{"compound": "Ba3SrNb2O9", "space_group": "P-3m1", "system": "+1.2% biaxial strain in the (0001) plane", "method": "PBEsol", "remark": "without LO-TO splitting", "maximum zone-center phonon frequency (no LO-TO splitting) [1/cm]": 814}
{"compound": "Mg3STe2", "space_group": "#44", "method": "HSE06", "calculated energy gap [eV]": 2.8}
{"compound": "BaMg2Bi2O8", "space_group": "R-3", "method": "DD-RSH-CAM+SOC", "calculated direct band gap [eV]": 3.805}
{"compound": "KAgC2", "space_group": "#123", "method": "r2SCAN", "volume per atom [Å³ per atom]": 24}